Computed values

crystal & symmetry & system & functional & remark & result \\
\hline
SbGaS2Te & No. 44 & at 2 GPa & PET-OMAD-S (machine-learned potential) & - & average volume per atom 26.8 A^3/atom \\
WTeO6 & P4/mmm & at 15 GPa & PBEsol & - & calculated energy band gap 0.33 eV \\
InC & No. 186 & - & SevenNet-0 (machine-learned potential) & without LO-TO splitting & highest-frequency Γ mode without LO–TO splitting 459 1/cm \\
ordered AlSe0.75S0.25 & No. 156 & - & PET-OMAD-S+D3(BJ) (machine-learned potential) & - & average volume per atom 22.5 A^3/atom \\